First-principles data

| Compound | Space group | Theory | Remark | Result |
|---|---|---|---|---|
| CaHoCuSe3 | Cmcm, orthorhombic | r²SCAN shifted to the HSE06 gap | 4f levels left out | theoretical optical absorption onset relative to E_g 0.71 eV; direct absorption onset at α = 10 μm⁻¹ 3.51 eV; linear absorption coefficient (direct transitions, 589 nm) 0.00 per μm; theoretical maximum power conversion efficiency of a 0.5 μm thick solar cell from direct absorption 10.6 % |
| CsCl-type rubidium chloride | - | r²SCAN+rVV10 | - | shortest Rb–Cl bond length 3.37 Å |